DFT results

Crystal, Space group, System, Method, Result
FeBr₄, "I4̄2m, no. 121", -, LDA, density of states within about 0.2 eV of the Fermi energy 0.842 states/eV per atom; spin polarization near E_F 98.38 %; largest single-site spin moment (m_max) 3.340 Bohr magnetons
Sr5CaCd4, P4/mmm, +1% biaxial strain in the (001) plane, LDA, density of states within about 0.2 eV of the Fermi energy 0.770 states/eV per atom